optB88-vdW predicts that a neutral tungsten-on-molybdenum antisite (site 1 of 2) in WMo₃S₆Se₂ (space group P6̄m2) (36-atom supercell, referenced to the pure elements) (remark: doubtful: it includes the strain energy of another functional's geometry) has a formation enthalpy of 0.02 eV. GW (G0W0@PBE) gives antifluorite potassium selenide a theoretical band gap Eg of 3.61 eV. AM05 predicts that the (100) ordered W₀.₅Mo₀.₅Si₂ surface (space group C2/m) (film thickness 15.6 Å) (remark: doubtful: it includes the strain energy of another functional's geometry) has a surface energy γ of 2.87 J m-2. PBE predicts that the (111) surface of NaTl-type LiCd (space group Fd-3m) (11.6 Å film) has a workfunction of 3.05 eV. PW91 predicts that the (11-20) surface of Zn2SSe (space group R3m) (3.9 Å film) (remark: doubtful: it includes the strain energy of another functional's geometry) has a surface energy γ of 0.27 J m-2. MEAM (force field) predicts that Fe2CoNi (space group I4/mmm) (remark: doubtful: it relaxed to a cell whose proportions differ from the given one's by over 8%; without LO-TO splitting) has an ω_max(Γ) of 276 1/cm. HSE06@PBE predicts that Bi substituting for Sb in Al4As3Sb (space group Pmm2) (1 in 4) has a theoretical largest gap near EF of 1.371 eV and a theoretical energy of the lowest unoccupied state relative to the highest occupied state of 1.371 eV. PBEsol predicts that InAlSb2 (space group P3m1) has a lattice constant a of 4.487 Å and a unit cell dimension c of 21.94 Å.